When VMnRuGa [F-43m, cubic] is calculated with r²SCAN, the mean Bader effective charge QB of V is 0.94 e, the mean Bader effective charge QB of Mn is 0.21 e, the mean Bader effective charge QB of Ru is -1.14 e and the mean Bader effective charge QB of Ga is -0.01 e.
We ran r²SCAN+rVV10 on LuHCl [R-3m, rhombohedral] and found that its mean Bader effective charge QB of Lu is 1.65 e, its mean Bader effective charge QB of H is -0.90 e and its mean Bader effective charge QB of Cl is -0.76 e.
We ran r²SCAN on Y2RhCuGa4 [Amm2, orthorhombic] and found that its mean Bader effective charge QB of Y is 1.65 e, its mean Bader effective charge QB of Rh is -1.30 e, its mean Bader effective charge QB of Cu is -0.71 e and its mean Bader effective charge QB of Ga is -0.33 e.
We ran r²SCAN on V2IrC [R-3m, rhombohedral] and found that its mean Bader effective charge QB of V is 1.37 e, its mean Bader effective charge QB of Ir is -0.99 e and its mean Bader effective charge QB of C is -1.74 e.
When Ti2IrZn2 [Cmmm, orthorhombic] is calculated with r²SCAN, the mean Bader effective charge QB of Ti is 1.31 e, the mean Bader effective charge QB of Ir is -1.76 e and the mean Bader effective charge QB of Zn is -0.43 e.
We ran r²SCAN+rVV10 on C11H8FN3O [Pc] and found that its mean Bader effective charge QB of C is 0.42 e, its mean Bader effective charge QB of H is 0.15 e, its mean Bader effective charge QB of O is -1.23 e, its mean Bader effective charge QB of N is -1.30 e and its mean Bader effective charge QB of F is -0.70 e.
We ran r²SCAN+rVV10 on MgPTe3 [C2/m, monoclinic] and found that its mean Bader effective charge QB of Mg is 1.63 e, its mean Bader effective charge QB of P is -0.16 e and its mean Bader effective charge QB of Te is -0.49 e.
When Ni7SbAs2 [I4/mmm, tetragonal] is calculated with r²SCAN, the mean Bader effective charge QB of Ni is 0.04 e, the mean Bader effective charge QB of Sb is 0.25 e and the mean Bader effective charge QB of As is -0.28 e.
When CsRbCl2F8 [I-4] is calculated with r²SCAN, the mean Bader effective charge QB of Cs is 0.95 e, the mean Bader effective charge QB of Rb is 0.93 e, the mean Bader effective charge QB of Cl is 1.23 e and the mean Bader effective charge QB of F is -0.54 e.
When TlFeP3O9 [P1, triclinic] is calculated with r²SCAN+U, the mean Bader effective charge QB of Tl is 0.89 e, the mean Bader effective charge QB of Fe is 1.59 e, the mean Bader effective charge QB of P is 3.86 e and the mean Bader effective charge QB of O is -1.56 e.
When Mg2ZrPt3 [P-3m1] is calculated with r²SCAN, the mean Bader effective charge QB of Mg is 1.62 e, the mean Bader effective charge QB of Zr is 1.87 e and the mean Bader effective charge QB of Pt is -1.71 e.
We ran r²SCAN on U2ScB6C3 [P6/mmm, hexagonal] and found that its mean Bader effective charge QB of U is 1.90 e, its mean Bader effective charge QB of Sc is 1.59 e, its mean Bader effective charge QB of B is 0.28 e and its mean Bader effective charge QB of C is -2.35 e.
When Tb2RuB6 [Pbam, orthorhombic] is calculated with r²SCAN, the mean Bader effective charge QB of Tb is 1.63 e, the mean Bader effective charge QB of Ru is 0.00 e and the mean Bader effective charge QB of B is -0.54 e.
We ran r²SCAN+rVV10 on C14H12O2 [P-1, triclinic] and found that its mean Bader effective charge QB of C is 0.12 e, its mean Bader effective charge QB of H is 0.06 e and its mean Bader effective charge QB of O is -1.21 e.
When YRu2 [Fd-3m] is calculated with r²SCAN, the mean Bader effective charge QB of Y is 1.62 e and the mean Bader effective charge QB of Ru is -0.81 e.
We ran r²SCAN on Y4MgRuCu2 [R-3m, rhombohedral] and found that its mean Bader effective charge QB of Y is 1.40 e, its mean Bader effective charge QB of Mg is 0.26 e, its mean Bader effective charge QB of Ru is -2.34 e and its mean Bader effective charge QB of Cu is -1.76 e.
When Y3MgIr2PdZn2 [Amm2, orthorhombic] is calculated with r²SCAN, the mean Bader effective charge QB of Y is 1.68 e, the mean Bader effective charge QB of Mg is 1.45 e, the mean Bader effective charge QB of Ir is -2.27 e, the mean Bader effective charge QB of Pd is -1.71 e and the mean Bader effective charge QB of Zn is -0.12 e.
We ran r²SCAN on Pt2PdSi [Cmcm, orthorhombic] and found that its mean Bader effective charge QB of Pt is -0.69 e, its mean Bader effective charge QB of Pd is -0.03 e and its mean Bader effective charge QB of Si is 1.41 e.
When RbTlTeSe4 [Cm, monoclinic] is calculated with r²SCAN+rVV10, the mean Bader effective charge QB of Rb is 0.80 e, the mean Bader effective charge QB of Tl is 0.56 e, the mean Bader effective charge QB of Te is 0.36 e and the mean Bader effective charge QB of Se is -0.43 e.
We ran r²SCAN on CoTi2Se4 [C2/m, monoclinic] and found that its mean Bader effective charge QB of Co is 0.63 e, its mean Bader effective charge QB of Ti is 1.63 e and its mean Bader effective charge QB of Se is -0.97 e.
We ran r²SCAN on ZrTiPd [Amm2, orthorhombic] and found that its mean Bader effective charge QB of Zr is 1.10 e, its mean Bader effective charge QB of Ti is 0.43 e and its mean Bader effective charge QB of Pd is -1.53 e.
We ran r²SCAN on Cr3Fe4 [I4/mmm, tetragonal] and found that its mean Bader effective charge QB of Cr is 0.29 e and its mean Bader effective charge QB of Fe is -0.21 e.
We ran r²SCAN on PdGeBi [C2/m, monoclinic] and found that its mean Bader effective charge QB of Pd is -0.58 e, its mean Bader effective charge QB of Ge is 0.25 e and its mean Bader effective charge QB of Bi is 0.33 e.
When RbBaVF6 [P3m1, trigonal] is calculated with r²SCAN+U, the mean Bader effective charge QB of Rb is 0.90 e, the mean Bader effective charge QB of Ba is 1.76 e, the mean Bader effective charge QB of V is 2.10 e and the mean Bader effective charge QB of F is -0.79 e.
When dissakisite-(La) (CaLaMgAl2Si3O12(OH)) is calculated with r²SCAN, the mean Bader effective charge QB of Ca is 1.65 e, the mean Bader effective charge QB of La is 2.26 e, the mean Bader effective charge QB of Mg is 1.77 e, the mean Bader effective charge QB of Al is 2.60 e, the mean Bader effective charge QB of H is 0.63 e and the mean Bader effective charge QB of Si is 3.32 e.
When UPtGe [Imm2, orthorhombic] is calculated with r²SCAN, the mean Bader effective charge QB of U is 1.61 e, the mean Bader effective charge QB of Pt is -1.31 e and the mean Bader effective charge QB of Ge is -0.30 e.
We ran r²SCAN on CaNiGe3 [Cmmm] and found that its mean Bader effective charge QB of Ca is 1.39 e, its mean Bader effective charge QB of Ni is -0.47 e and its mean Bader effective charge QB of Ge is -0.31 e.
We ran r²SCAN on SrAu4Sn [F-43m, cubic] and found that its mean Bader effective charge QB of Sr is 1.43 e, its mean Bader effective charge QB of Au is -0.39 e and its mean Bader effective charge QB of Sn is 0.15 e.
When C4H4BrCuO4PS [P21/c, monoclinic] is calculated with r²SCAN+rVV10, the mean Bader effective charge QB of Cu is 1.28 e, the mean Bader effective charge QB of H is 0.39 e, the mean Bader effective charge QB of C is -0.28 e, the mean Bader effective charge QB of P is 3.71 e, the mean Bader effective charge QB of O is -1.41 e and the mean Bader effective charge QB of S is 0.30 e.
We ran r²SCAN on SrPdBN [P4/nmm, tetragonal] and found that its mean Bader effective charge QB of Sr is 1.50 e, its mean Bader effective charge QB of Pd is -0.37 e, its mean Bader effective charge QB of B is 0.98 e and its mean Bader effective charge QB of N is -2.11 e.
We ran r²SCAN+rVV10 on Tl2ZnCl4 [P21/m, monoclinic] and found that its mean Bader effective charge QB of Tl is 0.77 e, its mean Bader effective charge QB of Zn is 1.14 e and its mean Bader effective charge QB of Cl is -0.67 e.
We ran r²SCAN+U on LaTi4(PO4)6 [P1] and found that its mean Bader effective charge QB of La is 2.32 e, its mean Bader effective charge QB of Ti is 2.43 e, its mean Bader effective charge QB of P is 3.90 e and its mean Bader effective charge QB of O is -1.48 e.